Computed values

Crystal  Symmetry  Case  Theory  Remark  Result
K at the Σ7 symmetric tilt GB with (321) boundary plane and [-111] rotation axis in fcc Au  -  1 solute atom per 0.95 nm²  r²SCAN  only its sign was checked against measurements  Rice-Wang change in work of separation per solute atom, solute left in its as-cleaved position (negative if embrittling) -1.50 eV; solute-induced change in work of separation, without solute migration to a more stable surface site -0.25 J/m^2
amorphous oxide with a metal composition of In:Ga:Zn = 1:4:1  -  12 In atoms, pristine structure from quench run 1  r²SCAN  such values missed their lab check, which had only other elements; a learned potential made the glass  average absolute nuclear quadrupole coupling constant C_Q of ¹¹⁵In across all sites 221 MHz; mean indium-115 quadrupolar coupling magnitude C_Q for the 7 atoms with 5 oxygen nearest neighbours 226 MHz; mean indium-115 quadrupolar coupling magnitude C_Q for the 5 atoms with 6 oxygen nearest neighbours 214 MHz
monoclinic ZrO2  P2_1/c  niobium on the zirconium site, lowest-energy structure taken separately for each charge  HSE06  not checked against measurements  relaxation volume at charge +1, Fermi level at the top of the valence band -3.9 Å3; V_rel (q = +1, EF = CBM) -4.5 Å3; gradient of formation energy against tensile biaxial strain, (001) plane, charge +1, p-type limit (EF at VBM) 118 meV/%; strain sensitivity of the charged-state formation energy at the VBM, q = +1, uniaxial tensile stress along [100], signed per unit tensile strain 60 meV/%
otherwise hydrogen-terminated Si(110) surface  -  band of the bend of SiH bonded to Ge and two Si (2 modes per cell) at the reacting site after the step SiH2Cl2(g) → SiH2Cl* + Cl* (at two bonded surface atoms (bare Ge and bare Ge)), 1.3 nm² surface cell  PBEsol  not checked against measurements; the product may have lower forms  infrared intensity I⊥ (per cell, field perpendicular to the surface plane) 1.7 km/mol
slab model of the orthorhombic Pca21 HfO2 (011) surface (free-standing, 4 cation layers)  -  polarized along c, with F⁻ adsorbates on the positive surface and fluorine substituted for oxygen on the negative, each at a coverage of 1 per 37 Å²  r²SCAN+rVV10  not checked against measurements  effective coordination number CN_eff for cation plane 1, starting from the surface with positive polarization charge 5.6; effective coordination number CN_eff for cation plane 2, starting from the surface with positive polarization charge 6.5; effective coordination number CN_eff for cation plane 3, starting from the surface with positive polarization charge 6.6; effective coordination number CN_eff for cation plane 4, starting from the surface with positive polarization charge 5.2
fcc Al(111)/Ta-terminated rocksalt TaN(111)/fcc Al(111) heterostructure with a TaN thickness of 7 atomic planes  -  stack listed bottom to top, 16:13:16 surface unit cells, maximum strain 0.5%, twist between close-packed rows of successive crystals 14° then 14°, leads aligned  PBEsol  the same calculation in r2SCAN missed its lab check; an idealized interface; a lower structure may exist  thermodynamic work of adhesion, upper aluminum on TaN 3.73 J/m^2
unimolecular decomposition of SrH2(g) to SrH(g) and H(g)  -  -  r²SCAN-D4//ωB97X-D3(BJ)  not checked against measurements  BDE at 0 K 2.35 eV
amorphous In-Zn mixed oxide with a molar In-to-Zn ratio of 1:1  -  O atom (bonded to 1 In and 3 Zn; 3.35 Å from the defect) at an O vacancy (charge 0; the missing O was bonded to 2 In and 3 Zn; nearest metals Zn at 1.7 Å, In at 2.0 Å, Zn at 2.2 Å, Zn at 2.6 Å and In at 2.6 Å)  LAK on r²SCAN geometries  such values missed their lab check; a learned potential made the glass  ¹⁷O NMR quadrupolar coupling parameter C_Q -2.51 MHz
gaseous PCl2(NHtBu)  -  name: (tert-butylamino)dichlorophosphine  PBE0-D3(BJ)//ωB97X-D3(BJ)  not checked against measurements  vertical IP 9.17 eV; AEA to a weakly bound anionic complex of fragments 1.12 eV; vertical detachment energy (VDE) of the anion as a loosely bound fragment complex 3.81 eV
β-Si3N4  -  defect pair of germanium on the silicon site and a nitrogen vacancy, N site with 3 Si ligands, mean bond length 1.73 Å, net spin moment 0 μB when the charge is +1 and 1 μB when it is 0, metastable geometry at charge +1  DD-r²SCAN  from an extrapolated curve; such barriers missed their lab check, and real ones can be far lower  Eb,n (classical, CC diagram, q = +1 before capture) 1.26 eV
gaseous iBu  -  name: isobutyl radical  B2GP-PLYP-D3(BJ)//ωB97X-D3(BJ)  -  adiabatic electron affinity EA_ad -0.01 eV
NiSi2  Fm-3m  stoichiometric compound  r²SCAN + transition-state theory with r²SCAN vibrations  this method missed its lab check on diffusion in compounds; which defect holds an off-stoichiometry is unsure; leaves out a mechanism that could be faster  -d ln D/d(1/kBT) at 300 °C, D being the net-transport (not tracer) diffusivity of Si 2.00 eV; log₁₀(D / cm² s⁻¹) for net Si transport at 100 °C (non-tracer) -28.1; log₁₀(D / cm² s⁻¹) for net Si transport at 300 °C (non-tracer) -18.7; log₁₀(D / cm² s⁻¹) for net Si transport at 400 °C (non-tracer) -16.1; frequency factor D0 for net Si transport (not the tracer value) 0.08 cm²/s; diffusion activation volume of Si, net mass transport rather than tracer 0.60 atomic volumes